First-principles data

LiPd2ScTe2 (No. 115) / r²SCAN / mean atomic volume 21.2 Å³/atom
K2RuTaO6 (No. 123) / r²SCAN / maximum local magnetic moment 1.28 μB / μ_0M_s 0.00 T / energy advantage of parallel spin alignment over the best alternative arrangement -277.7 meV per magnetic atom
Nb5Ni4As4 (No. 87) / PBE / formation enthalpy -0.54 eV atom⁻¹
Pr2InSb4 (No. 115) / r2SCAN+rVV10 (remark: 4f levels left out) / calculated energy gap 0.00 eV
KAgNi2F6 (P4/mmm) / r2SCAN+U / formation enthalpy -2.26 eV atom⁻¹
Tl6SnI10 (No. 163) / r2SCAN+rVV10 / density ρ 6.82 g/cm³ / energy above the convex hull of competing phases 0 meV atom⁻¹ / cohesive energy of the solid 2.52 eV atom⁻¹
MgS2 (No. 113) / HSEsol / magnetic moment 0.00 Bohr magnetons per atom
CsTlO2 (No. 92) / r2SCAN+rVV10 / calculated energy gap 1.53 eV
full-Heusler Fe2TiSi / r²SCAN / mean atomic volume 11.2 Å³/atom
LiCa2AuN2 (No. 136) / HSE06 / calculated direct band gap 1.75 eV
Lu4Hf3N4S6 (No. 6) / HSE06 / mean atomic volume 18.4 Å³/atom
Ca5Fe3O12 (No. 2) / r2SCAN+U (remark: the magnetic order is undecided) / maximum local magnetic moment 3.27 μB / μ_0M_s 0.61 T / magnitude of the spin polarization at the Fermi level 29 % / energy advantage of parallel spin alignment over the best alternative arrangement 1 meV per magnetic atom
La2Te3 (No. 70), non-spin-polarized / PBE / density ρ 5.21 g/cm³ / cohesive energy of the solid 4.70 eV atom⁻¹; vs measured: La2Te3 (I-43d): cohesive energy 4.76 eV per atom (heats of formation); La2Te3 (Th3P4-defect structure, I-43d): density 6.6 g/cm³
FePaO4 (No. 109) / r2SCAN+U / maximum local magnetic moment 4.00 μB / μ_0M_s 0.00 T / energy advantage of parallel spin alignment over the best alternative arrangement -91 meV per magnetic atom
KAgBi (No. 187) / r²SCAN / mean atomic volume 29.2 Å³/atom
Tl2Ba3Fe3O12 (P1) / r2SCAN+U / maximum local magnetic moment 3.89 μB / μ_0M_s 0.00 T / energy advantage of parallel spin alignment over the best alternative arrangement -19 meV per magnetic atom
Na5Li(O2)3 (No. 189) / DD-RSH-CAM / calculated DD-RSH-CAM minimum direct gap minus fundamental gap 0.28 eV
LiMnBr3 (No. 182) / r2SCAN+U+rVV10 / mean atomic volume 23.5 Å³/atom
Hf3Co2RuSn3 (No. 189) / r²SCAN / modulus of rigidity (G) 76 GPa / elastic modulus 196 GPa
TiVF7 (No. 74) / r2SCAN+U / maximum local magnetic moment 1.53 μB / μ_0M_s 0.00 T / energy advantage of parallel spin alignment over the best alternative arrangement -6.7 meV per magnetic atom
FeF4 (No. 14) / r2SCANh / calculated energy gap 2.75 eV
BeIn2At4 (No. 227) / HSE06 / calculated direct band gap 1.97 eV
GdLuO3 (No. 148) / r²SCAN / mean atomic volume 14.4 Å³/atom
Ba2BiCoO6 (No. 12) / r²SCAN / mean atomic volume 14.6 Å³/atom